Calculated properties

HSE06 run on 4H-carborundum [P63mc, hexagonal], Si_C–v_C, 4H polytype, charge +1, spin 1/2, on the quasi-cubic site of C and the quasi-cubic site of C, about C1 symmetry, nucleus: Si with 2 C at 1.89 Å and 2 Si at 2.20 to 2.56 Å, 3.2 Å from the atom with the most spin (remark: the isotropic part lacks core polarization) finished: smallest-magnitude principal value of the ²⁹Si hyperfine tensor = -176 MHz, intermediate-magnitude principal value of the ²⁹Si hyperfine tensor = -181 MHz, ²⁹Si principal hyperfine coupling constant of largest magnitude = -210 MHz
HSE06 run on c-elemental silicon, Au_Si–B_Si, charge +1, spin 1/2, about C3v symmetry, nucleus: Si with 1 B at 2.06 Å and 3 Si at 2.38 to 2.39 Å, 2.06 Å from the atom with the most spin, mean of 3 alike (remark: sensitive to the k-mesh; rough, as it's sensitive to the k-mesh; the isotropic part lacks core polarization) finished: smallest-magnitude principal value of the ²⁹Si hyperfine tensor = 13.2 MHz, intermediate-magnitude principal value of the ²⁹Si hyperfine tensor = 15.4 MHz, ²⁹Si principal hyperfine coupling constant of largest magnitude = 16.8 MHz
HSE06 run on quartz (silicon dioxide) [P3221, trigonal], v_Si–H_i, charge 0, spin 1/2, about C1 symmetry, nucleus: Si with 4 O at 1.61 to 1.62 Å, 3.11 Å from the atom with the most spin (remark: the isotropic part lacks core polarization) finished: smallest-magnitude principal value of the ²⁹Si hyperfine tensor = 0.55 MHz, intermediate-magnitude principal value of the ²⁹Si hyperfine tensor = 0.56 MHz, ²⁹Si principal hyperfine coupling constant of largest magnitude = -0.71 MHz
HSE06 run on sinoite (disilicon dinitride oxide), v_Si–H_i, charge -2, spin 1/2, about C1 symmetry, nucleus: Si with 1 O at 1.62 Å and 3 N at 1.69 to 1.75 Å, 1.69 Å from the atom with the most spin (remark: the isotropic part lacks core polarization) finished: smallest-magnitude principal value of the ²⁹Si hyperfine tensor = 31.5 MHz, intermediate-magnitude principal value of the ²⁹Si hyperfine tensor = 36.8 MHz, ²⁹Si principal hyperfine coupling constant of largest magnitude = 37.9 MHz
HSE06 run on zinc-blende SiGe, C_i, an ordered alloy, charge -1, spin 1/2, about Cs symmetry, nucleus: Si with 4 Ge at 2.40 to 2.49 Å, 5.86 Å from the atom with the most spin (remark: the isotropic part lacks core polarization) finished: smallest-magnitude principal value of the ²⁹Si hyperfine tensor = -71.1 MHz, intermediate-magnitude principal value of the ²⁹Si hyperfine tensor = -71.5 MHz, ²⁹Si principal hyperfine coupling constant of largest magnitude = -85.3 MHz
HSE06 run on zircon (ZrSiO4), v_Zr, charge -3, spin 1/2, about Cs symmetry, nucleus: Si with 4 O at 1.60 to 1.69 Å, 1.69 Å from the atom with the most spin (remark: this charge is never the stable one; the state is in doubt; the isotropic part lacks core polarization) finished: smallest-magnitude principal value of the ²⁹Si hyperfine tensor = 30.9 MHz, intermediate-magnitude principal value of the ²⁹Si hyperfine tensor = 33.5 MHz, ²⁹Si principal hyperfine coupling constant of largest magnitude = 34.3 MHz
HSE06 run on β-trisilicon tetranitride, C_Si–O_N, charge 0, spin 1/2, on the N site with 3 Si at a mean 1.73 Å, about Cs symmetry, nucleus: Si with 4 N at 1.73 to 1.78 Å, 2.9 Å from the atom with the most spin, mean of 2 alike (remark: the isotropic part lacks core polarization) finished: smallest-magnitude principal value of the ²⁹Si hyperfine tensor = -39.9 MHz, intermediate-magnitude principal value of the ²⁹Si hyperfine tensor = -40.9 MHz, ²⁹Si principal hyperfine coupling constant of largest magnitude = -49.7 MHz